Compound; Space group; Case; Method; Remark; Result
NbNi2Zn3; P4/mmm, tetragonal; -; HSE; -; mean density of states in a window of roughly ±0.2 eV centred on E_F 0.356 states/eV per atom
CaYRh4Sn2; P-6m2, hexagonal; (11-20)-oriented surface, 8.9 Å thin film; r²SCAN; -; mean density of states in a window of roughly ±0.2 eV centred on E_F 0.607 states/eV per atom
Fe5PtPdNi3; Amm2, orthorhombic; (010)-oriented surface, 3.6 Å thin film; r²SCAN; -; "mean density of states in a window of roughly ±0.2 eV centred on E_F 0.740 states/eV per atom; maximum local spin moment 3.238 μ_B"
HfV2WN2; P4mm, tetragonal; -; r²SCAN; -; mean density of states in a window of roughly ±0.2 eV centred on E_F 0.529 states/eV per atom
MgZnIn; P-6m2; (11-20) surface, 13.9 Å film; mTASK; -; mean density of states in a window of roughly ±0.2 eV centred on E_F 0.351 states/eV per atom
CoNi4Cu3; P3m1; (11-20) surface, 4.9 Å film; SOGGA; -; "mean density of states in a window of roughly ±0.2 eV centred on E_F 1.333 states/eV per atom; electron spin polarization in an energy window around E_F -74.95 %; maximum local spin moment 1.883 μ_B"
CaCu2Al; P6_3/mmc, hexagonal; (10-10)-oriented surface, 3.6 Å thin film; r2SCAN+D3(BJ)-ATM; -; mean density of states in a window of roughly ±0.2 eV centred on E_F 0.488 states/eV per atom
Pt3Ag2; I4/mmm, tetragonal; (110)-oriented surface, 7.8 Å thin film; HISS; -; mean density of states in a window of roughly ±0.2 eV centred on E_F 0.469 states/eV per atom
SrAuBi; P-6m2; -; r²SCAN; -; "mean density of states in a window of roughly ±0.2 eV centred on E_F 0.220 states/eV per atom; average Fermi velocity 3.950 10⁵ m/s"
Mg8In3; C2/m; (100) surface, 4.8 Å film; r²SCAN; doubtful; mean density of states in a window of roughly ±0.2 eV centred on E_F 0.431 states/eV per atom
Ta5Nb2Co6; R-3m, rhombohedral; (10-11)-oriented surface, 8.4 Å thin film; HSE; -; mean density of states in a window of roughly ±0.2 eV centred on E_F 0.759 states/eV per atom
Ba8CuGa2; C2/m, monoclinic; (110)-oriented surface, 10.8 Å thin film; GGA-PBEsol; -; mean density of states in a window of roughly ±0.2 eV centred on E_F 1.235 states/eV per atom
RuB2; -; (110) slab, ≈7 Å thick, B → P substitution at the outermost B sites; DFT-LDA; -; mean density of states in a window of roughly ±0.2 eV centred on E_F 0.463 states/eV per atom
9R Cu; -; (10-11)-oriented surface, 10.8 Å thin film; r2SCAN+D3(BJ); -; mean density of states in a window of roughly ±0.2 eV centred on E_F 0.287 states/eV per atom
MgB; R-3m, rhombohedral; (11-20)-oriented surface, 6.2 Å thin film; GGA-PBEsol; doubtful; mean density of states in a window of roughly ±0.2 eV centred on E_F 0.355 states/eV per atom
MgSc3In2; -; (110) film, about 8 Å thick, with Al for the outermost In; DFT-LDA; -; mean density of states in a window of roughly ±0.2 eV centred on E_F 1.327 states/eV per atom
Zr4NiGa; I422, tetragonal; (100)-oriented surface, 6.7 Å thin film; OFR2; -; mean density of states in a window of roughly ±0.2 eV centred on E_F 1.017 states/eV per atom
Ti2PdN; R-3m, rhombohedral; -; r2SCAN-L; -; "mean density of states in a window of roughly ±0.2 eV centred on E_F 0.597 states/eV per atom; average Fermi velocity 3.160 10⁵ m/s"
Rh4Co5; I4/mmm, tetragonal; (100)-oriented surface, 7.7 Å thin film; GGA-PBEsol; -; "mean density of states in a window of roughly ±0.2 eV centred on E_F 1.528 states/eV per atom; electron spin polarization in an energy window around E_F -12.86 %; maximum local spin moment 1.908 μ_B"
CoNi4; I4/m, tetragonal; -; TM; -; "mean density of states in a window of roughly ±0.2 eV centred on E_F 1.269 states/eV per atom; electron spin polarization in an energy window around E_F -74.18 %; maximum local spin moment 1.766 μ_B"
Rh2Ni3; Immm, orthorhombic; (001)-oriented surface, 6.4 Å thin film; SOGGA; -; "mean density of states in a window of roughly ±0.2 eV centred on E_F 1.996 states/eV per atom; electron spin polarization in an energy window around E_F -39.76 %; maximum local spin moment 0.764 μ_B"
NiAu2Zn; P4mm, tetragonal; (110)-oriented surface, 8.1 Å thin film; GGA-PBEsol; -; mean density of states in a window of roughly ±0.2 eV centred on E_F 0.489 states/eV per atom
IrPtNi3Al5; P4mm, tetragonal; (110)-oriented surface, 6.2 Å thin film; HSEsol; doubtful; mean density of states in a window of roughly ±0.2 eV centred on E_F 0.294 states/eV per atom
FeIr2; C2/m, monoclinic; (100)-oriented surface, 4.7 Å thin film; r²SCAN; not the ground state; "mean density of states in a window of roughly ±0.2 eV centred on E_F 0.865 states/eV per atom; electron spin polarization in an energy window around E_F 13.00 %; maximum local spin moment 3.197 μ_B"